First-principles data

| Crystal | Symmetry | Theory | Theoretical smallest direct band-gap energy Eg,dir [eV] | Theoretical band gap with SOC [eV] |
|---|---|---|---|---|
| K5H3Br2 | C2/m | HSE06 | 4.74 | 4.49 |
| Rb2B10O14(OH)4·H2O | P-1 | HSE06 | 7.79 | 7.73 |